Calculated properties

r2SCAN run on amorphous 2:3:1 indium-gallium-zinc oxide, O atom (bonded to 1 In, 1 Ga and 1 Zn; to 2 In, 1 Ga and 1 Zn without the defect; 3.75 Å from the defect) at an O vacancy holding one H (charge +1; as H on metal; the missing O was bonded to 2 Ga and 1 Zn; nearest metals Ga at 1.7 Å, Ga at 1.7 Å, Zn at 2.6 Å, Ga at 3.5 Å and Zn at 3.5 Å) (remark: such values missed their lab check; a learned potential made the glass; includes a lasting rearrangement of the glass) finished: quadrupole coupling C_Q of ¹⁷O = 4.38 MHz, field-gradient asymmetry η = 0.76
r2SCAN run on amorphous In-Ga-O with In:Ga = 1:1, O atom (bonded to 1 In and 2 Ga; to 2 In and 2 Ga without the defect; 3.06 Å from the defect) at interstitial H (charge +1; as a hydroxyl; nearest metals In at 2.5 Å, Ga at 2.7 Å, In at 2.7 Å, In at 2.8 Å and Ga at 2.9 Å) (remark: such values missed their lab check; a learned potential made the glass) finished: quadrupole coupling C_Q of ¹⁷O = 3.36 MHz, field-gradient asymmetry η = 0.78